Calculated properties

Formula  Case  Theory  Remark  Result
clean (111) surface of copper  reaction C8H17S* + H2O → OctSH + OH* at a full inhibitor layer of 1-octanethiol (bound by OctSH → C8H17S* + ½ H2; 6.1 per nm²), slab cell with a surface area of 1.48 nm²  r2SCAN+rVV10  -  H-S distance at the transition state (a bond that the reaction forms) 1.38 Å; O-H distance at the transition state (a bond that the reaction breaks) 1.64 Å; S-Cu distance at the transition state (a bond that the reaction breaks, shortest of 3) 2.38 Å; S-Cu distance at the transition state (a bond that the reaction breaks, longest of 3) 3.60 Å; lower bound on the transition state's imaginary frequency 48 cm-1; zero-point correction to the transition-state energy (relative to the separated reactants) 0.01 eV
clean (110) surface of molybdenum  reaction C8H17S* + H2 → OctSH + H* at a full inhibitor layer of 1-octanethiol (bound by OctSH → C8H17S* + ½ H2; 5.9 per nm²), slab cell with a surface area of 1.54 nm²  r2SCAN+rVV10  -  H-S distance at the transition state (a bond that the reaction forms) 1.59 Å; H-H distance at the transition state (a bond that the reaction breaks) 2.16 Å; S-Mo distance at the transition state (a bond that the reaction breaks, shortest of 3) 2.34 Å; S-Mo distance at the transition state (a bond that the reaction breaks, longest of 3) 2.58 Å; lower bound on the transition state's imaginary frequency 598 cm-1; zero-point correction to the transition-state energy (relative to the separated reactants) 0.06 eV
bare TiN(100)  reaction C6H5S* + H2 → PhSH + H* at a full inhibitor layer of benzenethiol (bound by PhSH → C6H5S* + ½ H2; 2.8 per nm²), 1.78 nm² cell  r2SCAN+rVV10  -  H-S distance at the transition state (a bond that the reaction forms) 1.45 Å; H-H distance at the transition state (a bond that the reaction breaks) 1.42 Å; S-Ti distance at the transition state (a bond that the reaction breaks) 2.63 Å; lower bound on the transition state's imaginary frequency 644 cm-1; zero-point correction to the transition-state energy (relative to the separated reactants) 0.05 eV
clean (0001) surface of ruthenium  reaction CH3S* + H2O → MeSH + OH* at a full inhibitor layer of methanethiol (bound by MeSH → CH3S* + ½ H2; 6.3 per nm²), slab cell with a surface area of 1.57 nm²  r2SCAN+rVV10  -  H-S distance at the transition state (a bond that the reaction forms) 1.37 Å; O-H distance at the transition state (a bond that the reaction breaks) 1.90 Å; S-Ru distance at the transition state (a bond that the reaction breaks, shortest of 3) 2.41 Å; S-Ru distance at the transition state (a bond that the reaction breaks, longest of 3) 3.42 Å; lower bound on the transition state's imaginary frequency 175 cm-1; zero-point correction to the transition-state energy (relative to the separated reactants) 0.02 eV
hydroxylated (0001) surface of wurtzite ZnO with 5.6 bridging OH groups per nm²  reaction C4H9S* → C4H8 + SH* at a full inhibitor layer of butanethiol (bound by BuSH + OH* → C4H9S* + H2O; 5.5 per nm²), slab cell with a surface area of 1.44 nm²  r2SCAN+rVV10  the polar slab has an unscreened field  H-S distance at the transition state (a bond that the reaction forms) 1.98 Å; S-C distance at the transition state (a bond that the reaction breaks) 2.74 Å; C-H distance at the transition state (a bond that the reaction breaks) 1.28 Å; lower bound on the transition state's imaginary frequency 1186 cm-1; zero-point correction to the activation barrier -0.21 eV